First-principles data

## In-Ga-Zn oxide (amorphous, 1:2:1 metal atomic ratio), O atom (bonded to 2 In and 1 Ga at 1.80 to 2.11 Å), quenched, defect-free, sample ID 7
r2SCAN results
remark: such values missed their lab check; a learned potential made the glass
nuclear quadrupole coupling constant C_Q of ¹⁷O: 5.23 MHz
EFG asymmetry parameter η: 0.14

## hafnium(III) nitride (HfN) [Fm-3m], vacancy-mediated migration of Y, substitutional on the Hf site, paired with V_Hf
r2SCAN results
Bader charge of Y in the lowest-energy configuration: 1.75 e
magnetic moment of the yttrium atom in the minimum-energy configuration: 0 μB
defect relaxation volume in the ground state: 1.9 Å^3
minimum Y-N distance in the ground state: 2.34 Å

## rhombohedral barium metatitanate, interstitial Mo
r2SCAN results
closest molybdenum–oxygen distance, charge state +2: 2.03 Å
closest molybdenum–oxygen distance, charge state +1: 2.07 Å

## protonolysis reaction TaCl₃I₂(g) + HI(g) → TaCl₂I₃(g) + HCl(g)
PBE0-D3(BJ)//ωB97X-D3(BJ) results
remark: the same calculation in ωB97M-V missed its lab check on transition metals' reaction enthalpies
H(products) − H(reactants) at 298 K: 8.8 kJ mol⁻¹

## amorphous GaZnO_x (Ga/Zn = 1/2), O atom (bonded to 1 Ga and 2 Zn; 3.87 Å from the defect) at an O vacancy holding one H (charge -1; as H on metal; the missing O was bonded to 1 Ga and 2 Zn; nearest metals Zn at 1.4 Å, Ga at 1.6 Å, Zn at 2.3 Å, Zn at 3.2 Å and Zn at 3.3 Å)
LAK on r²SCAN geometries results
remark: such values missed their lab check; a learned potential made the glass; metals trap two of the electrons, and in HSE06 such forms are almost never as stable as charge +1
nuclear quadrupole coupling constant C_Q of ¹⁷O: 4.54 MHz

## amorphous InZnO_x (In/Zn = 1/5), Zn atom (bonded to 3 O; to 4 O without the defect; 3.88 Å from the defect) at an O vacancy holding one H (charge -1; as H on metal; the missing O was bonded to 4 Zn; nearest metals Zn at 1.9 Å, Zn at 1.9 Å, Zn at 2.0 Å, Zn at 2.5 Å and In at 3.0 Å)
LAK on r²SCAN geometries results
remark: such values missed their lab check; a learned potential made the glass; it may ionize in a larger cell; metals trap two of the electrons, and in HSE06 such forms are almost never as stable as charge +1
⁶⁷Zn NQCC (C_Q): -46.3 MHz

## ordered GeSe₀.₂₅S₀.₇₅ [P-1], Pt on the Ge site, ordered alloy, 2i site coordinated by 2 S and 1 Se, mean distance 2.48 Å
r²SCAN+rVV10 with HSE06 band edges results
remark: spin-orbit coupling matters here, and is left out; less sure for a partly filled d or f shell
ε(+1/0) − E_v: 0.15 eV
E_c − ε(+1/0): 1.46 eV

## 4H-carborundum, defect pair of a Si vacancy defect and Sc on the Si site, Si_k–Si_k site pair, M(q = -1) = 2 μ_B, M(q = -2) = 3 μ_B, with the q = -2 state metastable
r2SCAN results
remark: the same atoms are lower as another defect; the spin is unsure; a lower electronic state was found; the pair isn't bound at some charges; the carrier changes its orbital on the way; one vibration describes it poorly; such barriers missed their lab check, and real ones can be far lower
classical thermal barrier for electron capture from the 1D configuration-coordinate model, starting charge state -1: 0.05 eV

## trinickel silicide (Ni₃Si) [Pm-3m], (100) slab, L12, 17.3-Å slab in a relaxed 1×1 cell, separated between planes 1.73 Å apart, one side with Ni and Si on top and the other with only Ni, for the top-layer Ni atom on the Ni-only side
r2SCAN results
remark: r2SCAN probably overstates the clean faces' magnetism
z − z_bulk (z along the outward surface normal): -0.07 Å
in-plane shift Δr_∥ from the bulk lattice site: 0.00 Å
net Bader charge: -0.15 e
minimum Ni-Si distance: 2.362 Å
local magnetic moment: 0.36 μB

## CH₃NC(CH₃)NC + O → CH₂NC(CH₃)NC + OH reaction with all species adsorbed on Co(0001)
r²SCAN+rVV10//rev-vdW-DF2 results
remark: the same calculation in rev-vdW-DF2 missed its lab check
E_act vs. separately adsorbed reactants: 1.15 eV

## initially bare Si(111), with adatoms and rest atoms (2×2), after adsorbing 1.3 I per nm², reaction HI(g) → I(surface) + 1/2 H2(g), 1.53 nm² cell
RPBE//r²SCAN+rVV10 results
remark: r2SCAN+rVV10 missed its lab check on metals; a rebuilt layer, which a real surface needn't reach
mean energy of reaction for building up this coverage from zero: -1.54 eV

## HCO adsorbed on Mo(110) precovered with 1.8 CH2CHCHCH2 per nm², 1.12 nm² cell
optB88-vdW//rev-vdW-DF2 results
remark: the same calculation in rev-vdW-DF2 missed its lab check on clean surfaces; the layer has a lower arrangement that the search missed
ΔE_f (vs. CH₄(g), H₂O(g), H₂(g)): 0.10 eV
change in adsorption energy relative to the clean surface (positive = weaker binding): -0.06 eV

## monoclinic (P21/c) HfO2 with La on 6.25% of the cation sites and V on 6.25% of the cation sites, stress-free, one quasi-random Hf28La2V2O64 cell
r2SCAN results
average clamped static dielectric constant: 21.2
minimum principal static dielectric constant (clamped, constant strain): 16.1
median principal value of the static relative permittivity tensor, constant strain: 22.2
largest principal static ε_r at constant strain: 25.2

## hydroxylated m-HfO₂(-111) with terminal and bridging OH coverages of 2.3 and 2.3 nm⁻², surface O atom (bonded to H and Hf, and to Ga of the adsorbate; donating an H bond to O; level with the adsorbate-free surface's top heavy atom) beside intact adsorbed GaCl3, surface concentration Γ = 0.76 nm⁻²
PBEsol ΔSCF on r²SCAN+rVV10 geometries results
remark: its lab check passed, but had no case like this
O 1s BE (vs. E_vac of the adsorbate-free surface, one-point calibration to experiment): 537.07 eV
O 1s BE shift from the substrate signal: 1.72 eV

## amorphous GaZnO_x (Ga/Zn = 2/1), O atom (bonded to 1 Ga and 2 Zn at 1.81 to 2.01 Å), quenched, defect-free, sample ID 4
r2SCAN results
remark: such values missed their lab check; a learned potential made the glass
nuclear quadrupole coupling constant C_Q of ¹⁷O: 5.44 MHz
EFG asymmetry parameter η: 0.31

## zinc-blende boron nitride, Mg on the B site, charge 0, spin 1/2, about C3v symmetry, nucleus: N with 3 B at 1.50 to 1.51 Å and 1 Mg at 1.82 Å, 3.02 Å from the atom with the most spin, mean of 3 alike
HSE06 results
¹⁴N HFC principal value A_ii (lowest in magnitude): -1.07 MHz
principal component of A(¹⁴N) with the second-largest magnitude: -1.09 MHz
principal ¹⁴N hyperfine coupling constant of largest magnitude: 4.88 MHz
core spin-polarisation contribution to the ¹⁴N Fermi contact term: -1.87 MHz

## Hf-site Ta near the a-HfO₂/a-SiO₂ interface, site in the amorphous HfO₂ film, 0.1 Å off interface 2, CN = 7 (O)
TASK results
remark: one site in one model; includes a wider rearrangement of the stack; the same calculation in HSE06 missed its lab check
disproportionation energy U_eff for 2 D^q → D^(q+1) + D^(q−1), q = 0: -0.05 eV

## carbon (C) [Fd-3m], defect pair of substitutional S and substitutional N, S = 1/2 center, net charge +2, symmetry ~C3v
DD-PBE0 on HSE06 geometries results
summed spin population Σρ(C): 0.20 electrons
summed spin population Σρ(N): 0.44 electrons
summed spin population Σρ(S): 0.35 electrons

## α-cristobalite SiO2(101) with 4.9 single silanols per nm², band of the O-H stretch of weakly hydrogen-bonded OH bonded to Si (the lower in wavenumber of 2 such; one mode per cell) at the reacting site before the step O-SiMe3* + SiCl4 → O-SiCl3* + SiMe3Cl (earlier: SiMe3(NMe2) binds at O-H and loses NMe2 as HNMe2), 1.6 nm² cell
r²SCAN+rVV10 results
average length of the stretching bonds: 0.968 Å
Cartesian spring constant between the bonded atoms along the internuclear axis: 47.1 eV/Å²
H···O hydrogen bond distance: 2.34 Å

## wurtzite ZnO [P63mc], Li on Zn's site next to a vacancy of Zn, charge -1, spin 1, about C1 symmetry, nucleus: Zn with 4 O at 1.94 to 2.00 Å, 5.33 Å from the atom with the most spin
HSE06 results
remark: the isotropic part lacks core polarization
⁶⁷Zn Fermi contact parameter a: -9.08 MHz
⁶⁷Zn anisotropic hyperfine constant b (A∥ = a + 2b): -0.83 MHz

## SiBrCH₃* → SiCH₃* + Br* on the Si-terminated Mo₅Si₃(110) surface
rev-vdW-DF2 results
remark: not checked against measurements
ΔE of reaction with adsorbates at infinite separation: -0.51 eV

## non-crystalline Ga₂O₃, O atom (neighbours Ga at 1.88 Å (which has 4 O), Ga at 1.91 Å (4 O), Ga at 2.20 Å (5 O), Ga at 2.20 Å (6 O); 3.96 Å from the defect) at an O vacancy holding one H (charge +1; as H on metal; the missing O was bonded to 3 Ga; nearest metals Ga at 1.8 Å, Ga at 2.1 Å, Ga at 2.4 Å, Ga at 3.2 Å and Ga at 3.5 Å)
r²SCAN ΔSCF results
remark: not checked against measurements; a learned potential made the glass; without the cell's charged background, about 0.2 eV higher per unit of positive charge
O 1s core-level binding energy shift relative to the O average in the defect-free film: 0.39 eV

## InGaZnO₄ (amorphous, low density, 5.24 g/cm³), O atom (bonded to 2 In, 1 Ga and 1 Zn; 2.73 Å from the defect) at an O vacancy with one H 3.1 Å away (charge -1; as H on metal; the missing O was bonded to 1 In, 2 Ga and 1 Zn; the metals nearest to the vacant site are Zn at 1.6 Å, In at 2.0 Å, Ga at 2.3 Å, In at 3.2 Å and Ga at 3.4 Å)
LAK on r²SCAN geometries results
remark: such values missed their lab check; a learned potential made the glass; it may ionize in a larger cell; metals trap two of the electrons, and in HSE06 such forms are almost never as stable as charge +1
nuclear quadrupole coupling constant C_Q of ¹⁷O: 2.56 MHz

## Mg_4/TiO₂(110) (rutile, clean surface), lowest-energy structure found, unreacted with the surface
HSE06+D3(BJ)//r²SCAN+rVV10 results
remark: the same calculation in r2SCAN+rVV10 missed its lab check; depends on the slab's thickness
cluster binding energy per atom with respect to atoms in vacuum (> 0 if bound): 2.09 eV
E_frag (2 + 2 atoms, fragments adsorbed): -0.71 eV

## reaction AlH3(N(CH3)3)* → AlH2(N(CH3)3)* + H* on Rh(111) precovered with 2.5 Me-amd per nm², 1.57 nm² cell, Me-amd: N,N'-dimethylacetamidinate
optB88-vdW//rev-vdW-DF2 results
remark: the same calculation in rev-vdW-DF2 missed its lab check on clean surfaces' barriers
transition-state energy relative to the gas-phase reactant: -3.02 eV

## SiHCl₃(ads) → SiCl₃(ads) + H(ads) on Si-terminated tetragonal MoSi₂(112), CO-precovered at 8.1 nm⁻², 1.24 nm² surface supercell
harmonic transition-state theory on optB88-vdW//rev-vdW-DF2 results
remark: the same calculation in rev-vdW-DF2 missed its lab check on clean surfaces' barriers; the layer has a lower arrangement that the search missed; the surface itself rearranges; counts from the reactant's rearranged layer; the top may be too high, as its layer is in a higher form than the reactant's; may include a further rebuilding of the surface; any barrier to entering the layer is left out; only an estimate, as no saddle converged; may be too fast, as any rise to the separated fragments isn't counted
log10 of the probability of reaction per impinging gas molecule at 300 °C, provided the layer does not block it: -5.8

## single Ar atom on free-standing monolayer 1H-MoSe₂ with O substituting one Se in the top layer
transition-state theory on RPBE-D3(0) on r²SCAN+rVV10 geometries results
remark: not checked against measurements; bonds of the sheet break open; new bonds form within the sheet; assumes that the spin changes freely; rough, by a factor of ten or more; no tunnelling
decadic logarithm of the sheet penetration rate (s⁻¹ per opening, from free gas at 1 bar, 25 °C): -144.1
decadic logarithm of the sheet penetration rate (s⁻¹ per opening, from free gas at 1 bar, 400 °C): -60.5

## Ge diffusion along the coincidence interface of Cu(111) with N-terminated WC-type TaN(0001), matched at 4:3 surface cells, rotated by 30°, TaN strained by -0.6% and -0.6%
PBEsol results
remark: the same calculation in r2SCAN missed its lab check; an idealized interface
energy of the segregated solute minus that at its most stable site in bulk Cu: -0.05 eV

## gaseous PtF(acac), name: (acetylacetonato)fluoroplatinum
G0W0@ωB97X-D3(BJ)//ωB97X-D3(BJ) results
remark: not checked against measurements
E_B of occupied level 19 (numbered from the HOMO, degenerate levels grouped): 17.0 eV
E_B of occupied level 20 (numbered from the HOMO, degenerate levels grouped): 17.8 eV
E_B of occupied level 21 (numbered from the HOMO, degenerate levels grouped): 18.9 eV
E_B of occupied level 22 (numbered from the HOMO, degenerate levels grouped): 20.1 eV
E_B of occupied level 23 (numbered from the HOMO, degenerate levels grouped): 23.3 eV
E_B of occupied level 24 (numbered from the HOMO, degenerate levels grouped): 24.6 eV

## fluorinated (-111) surface of monoclinic ZrO₂ with 18.0 F atoms per nm², ligand transfer F* + SiBr4 → Br* + SiFBr3, which hands Br to a top Zr atom (originally bonded to 5 F and 3 O), surface unit cell of 1.33 nm²
r²SCAN+rVV10 results
remark: the product has a lower form; the starting site has a lower form; the surface is metastable, as it has a lower form
zero-point vibrational energy correction to the overall reaction energy, separated reactants to separated products: 0.01 eV

## α-Al2O3 [R-3c], Pt on Al's site, charge +2, spin 1/2, about C1 symmetry, nucleus: O with 3 Al at 1.89 to 2.18 Å and 1 Pt at 1.90 Å, 1.9 Å from the atom with the most spin
PBEsol on HSE06 geometries results
isotropic hyperfine parameter a for ¹⁷O: -11.5 MHz
A_dip(¹⁷O) (A∥ = A_iso + 2A_dip): -39.0 MHz
C_Q(¹⁷O): 4.98 MHz
spin density integrated over the atom's Voronoi cell: 0.238 electrons

## perovskite SrZrO3 with 2 interstitial H and 1 Sr vacancy in 8 formula units, lowest arrangement found, stress-free, space group Pm, pseudocubic axes a ≤ b ≤ c
PBEsol results
remark: not checked against measurements; includes local shifts around the defects
mean Zr polar displacement ⟨u_a⟩: 0.058 Å
mean Zr polar displacement along the b axis: 0.000 Å
polar displacement parallel to c averaged over zirconium sites: 0.016 Å